DFT results

At the hybrid DFT (HSE06) level, Nb₈Fe (0 0 1) (space group Fmmm, orthorhombic) (film 20.5 angstroms in thickness) (remark: doubtful: it includes the strain energy of another functional's geometry) shows a surface energy of 2.42 J/m^2. According to hybrid DFT (HSE06), Ti₂GeO₆ (0 0 1) (space group P4₂/mnm, tetragonal) (film 8.8 angstroms in thickness) has a conduction band minimum below the vacuum level of 4.25 eV. According to DFT (LDA), a rhodium atom occupying a titanium lattice site in L10 titanium aluminide (12.5% Rh-doped) has a density of electronic states g(E) within roughly 0.4 eV on either side of the Fermi level of 0.923 states/eV per atom. According to rVV10, a sheet of WReS3Se (space group Cm) (3 layers) has a density of electronic states g(E) within roughly 0.2 eV on either side of the Fermi level of 0.491 states/eV per atom. According to DFT (r2SCAN), a tin atom occupying an antimony lattice site (site 1 of 3) in Al₆P₂AsSb₃ (space group P3m1, trigonal) (1 in every 12 substituted) has a substitutional energy of 1.16 eV. At the DFT (r2SCAN) level, Rb₂ZrCl₄Br₂ (1 0 1) (space group I4/m, tetragonal) (film 17.9 angstroms in thickness) shows a conduction band minimum below the vacuum level of 3.33 eV. According to WC+SOC, the (111) surface of RhIn2 (space group Fm-3m) (7.2 Å film) has a density of electronic states g(E) within roughly 0.2 eV on either side of the Fermi level of 0.639 states/eV per atom. According to MGGAC, a neutral missing strontium atom (3-fold site) in Sr₄N₂HBr (space group R3̄m, rhombohedral) (32-site supercell) has a total magnetic moment per cell of 1.968 μB and a largest on-site spin moment of 0.458 μB. According to vdW-DF-cx, the (10-10) surface of Zr3Co2PdAl3 (space group P-62m) (12.0 Å film) has a workfunction of 3.36 eV. At the DFT-PBEsol level, CaPd6As4 (space group P-6m2) shows a density of electronic states g(E) within roughly 0.4 eV on either side of the Fermi level of 0.529 states/eV per atom. According to r²SCAN+D3(BJ)-ATM, Br substituting for S (site 1 of 8) in Hf2ZrNbS8 (space group P3m1) (1 in 32) has a substitutional energy of 0.43 eV. At the hybrid DFT (HSE06) level, a neutral missing sulfur atom (next to 1 Nb and 2 V) in a sheet of VMoNbS₆ (27-site supercell) (remark: doubtful: the k-points may have missed a band edge, or a crossing of bands) shows a calculated widest gap in the density of states around EF of 0.489 eV and a calculated occupied-unoccupied gap of 0.489 eV.